DFT results

1. ScLiSiO4 (space group Pnma, orthorhombic): r²SCAN+rVV10 modulus of rigidity 71 GPa, modulus of elasticity 177 GPa
2. ZrSeS (space group P3m1, trigonal), (0001) surface: r²SCAN+D4 γ_surf 0.12 J m-2
3. clinopyroxene CaZnGe2O6 (space group C2/c): HSE06 min[E_CB2(k) − E_CB1(k)] for k near the CBM (HSE06, up to 5 eV) 2.38 eV
4. BiPtSb (space group P2_13, cubic): r2SCAN net magnetic moment μ 0.00 μ_B/atom
5. Ga2Ta3N (space group P4_132, cubic), (110) surface: r2SCAN γ_surf 1.88 J m-2
6. NaTeF5 (space group Pnma, orthorhombic): r2SCAN net magnetic moment μ 0.00 μ_B/atom
7. Ca5Rh (space group Pnma): r2SCAN E_form -0.21 eV/atom
8. HfCaN2 (space group R-3m, rhombohedral): r²SCAN, of the electrons alone, at long wavelengths index of refraction (n) 2.845, birefringence δ 0.262
9. CaPt3Al2 (space group P6/mmm): r²SCAN with the RPA's correction RPA-corrected mean E_vac for a set of vacancies 1.59 eV
10. Y6C2N (space group C2/m): LDA atomic volume 20.9 Å³ per atom
11. PbTi2O6 (space group C2/m): G0W0 with spin-orbit coupling theoretical band gap 2.30 eV
12. AgCsCO3 (space group Ibca, orthorhombic): r2SCAN net magnetic moment μ 0.00 μ_B/atom
13. RuAl3 (space group P42/mnm): r²SCAN+rVV10 modulus of rigidity 73 GPa, modulus of elasticity 184 GPa
14. Ti2Hf (space group P6/mmm, hexagonal): r2SCAN E_form -0.02 eV/atom
15. SnAu2TeS2 (space group Imm2, orthorhombic): r²SCAN+rVV10 net magnetic moment μ 0.00 μ_B/atom
16. NbTa5C4 (space group C2/m, monoclinic), dilute V solute: r2SCAN solution energy of V on the Ta site -0.29 eV, solution energy of V on the Ta site at saturation 0.24 eV, misfit volume of substitutional vanadium on the tantalum sublattice -3.2 Å^3